With GGA-PBEsol, we obtain for Zr2MoRu3Si3 [Amm2] (+2% uniaxial strain along [100], other dimensions held) a density of states N(E) averaged over approximately EF ± 0.2 eV of 0.590 states/eV per atom, an energy difference ΔE with respect to the unstrained lattice of 4.936 meV per atom and an applied uniaxial stress (σ > 0 for tension) of 5.290 GPa.
Calculations on YSc2InN4 [P4/mmm] with SevenNet-0 (machine-learned potential) yield a formation energy of -1.32 eV/atom.
Calculations on ZrSiCSn [R3m] (on the lattice of PbSiCSn) with rev-vdW-DF2 yield a density of states N(E) averaged over approximately EF ± 0.2 eV of 0.816 states/eV per atom and an average Fermi velocity of 2.576 10⁵ m/s.
With MACE-MPA-0 (machine-learned potential), we obtain for NbIrCo2 [P4/mmm, #123] (remark: without LO-TO splitting) a highest phonon wavenumber at q = 0 (without LO–TO splitting) of 216 cm^-1.
With GGA-PBE, we obtain for Be4ReGa [F-43m, #216] (uniaxial strain ε = +3% along [111]) a calculated band gap of 0.00 eV.
With r²SCAN, we obtain for GeSi5N8 [I-4, #82] ((110)-plane biaxial strain: -1%) an energy difference ΔE with respect to the unstrained lattice of 3.811 meV per atom and a mean in-plane normal stress in the tension-positive convention of -5.899 GPa.
With r²SCAN, we obtain for In5P2As2Sb [R3m, #160] (remark: doubtful: it includes the strain energy of another functional's geometry) a formation energy of -0.31 eV/atom.
With GGA-PBEsol, we obtain for TiPtCuAl3 [Amm2, #38] (P = 1.5 GPa) an atomic volume of 14.2 Å3/atom.